Computed values

amorphous Al2O3 with 7.2 OH per nm², surface Al atom (bonded to 4 O, and to O of the adsorbate; 2.4 Å below the adsorbate-free surface's top heavy atom) beside reacted atomic O (turned into HO2 (with OH from the slab, on Al)), coverage 0.90 per nm²; r2SCAN ΔSCF on r2SCAN+rVV10 geometries (remark: one small patch, and a learned potential made the glass; the surface is metastable, as it has a lower form; its calibration, in a metal, may not carry over; other products may be lower); Al 2p3/2 core ionization energy (relative to the vacuum level of the surface with no adsorbate, calibrated using one experimental peak): 79.86 eV
bare NiAl(110), surface Al atom (bonded to 6 Ni and 2 Al, and to N of the adsorbate; 0.4 Å above the adsorbate-free surface's top heavy atom; one of 2 alike) beside intact adsorbed Zr(NMe2)4, coverage 1.08 per nm²; PBEsol ΔSCF on r2SCAN+rVV10 geometries (remark: its lab check passed, but had no case like this; its calibration, in a metal, may not carry over); Al 2p3/2 binding energy (referenced to the Fermi level, calibrated to one measured line): 72.65 eV